First-principles data

Within r²SCAN on HSE06 geometries, a pair made of Cu at an interstitial site and Al substituting for Hf in monoclinic HfO<sub>2</sub> (charge +3, spin 1/2, about C1 symmetry, nucleus: O with 1 Cu at 1.80 Å, 1 Al at 2.18 Å and 2 Hf at 2.23 to 2.36 Å, 2.61 Å from the atom with the most spin) is found to have a nuclear quadrupole coupling constant of ¹⁷O of -6.69 MHz and a N↑ − N↓ in the atom's Voronoi cell of 0.035 electrons.
Within HSE, Rh on Hf's site in HfZrO4 (Pc) (polar orthorhombic phase, Hf and Zr in alternate (001) planes, charge -2, spin 1/2, about C1 symmetry, nucleus: O with 2 Zr at 2.05 to 2.17 Å and 1 Hf at 2.09 Å, 2.64 Å from the atom with the most spin) (remark: the sign means little, as η is near 1) is found to have a nuclear quadrupole coupling constant of ¹⁷O of 1.51 MHz and a η<sub>Q</sub> of 0.97.
A pair made of Ga substituting for Al and Cl substituting for O in sapphire (Al<sub>2</sub>O<sub>3</sub>) (charge 0, spin 1/2, about C1 symmetry, nucleus: O with 3 Al at 1.81 to 1.91 Å, 2.47 Å from the atom with the most spin) was studied in r²SCAN on HSE06 geometries (remark: this charge is never the stable one; the sign means little, as η is near 1), where its nuclear quadrupole coupling constant of ¹⁷O equals 2.57 MHz.